{"compound": "α-cristobalite SiO2(101) with 4.9 single silanols per nm²", "system": "reaction O-SiMeCl2* + NH3 → O-SiMeCl(NH2)* + HCl (co-reactant's ligand exchange; following O-H* + SiMeCl3 → O-SiMeCl2* + HCl; the grafted Si is bonded to one O of the surface), 1.63 nm² cell", "method": "r²SCAN+rVV10", "remark": "not checked against measurements", "reactant adsorption energy (negative if bound) [eV]": -0.74, "ΔE_rxn (separated reactants → separated products) [eV]": 0.15, "final-state energy with the by-product desorbed, referenced to the isolated reactants (best site found) [eV]": 0.09, "reaction energy ΔEr before product desorption, referenced to the separated reactants [eV]": -0.31, "desorption energy of the gas-phase product [eV]": 0.46}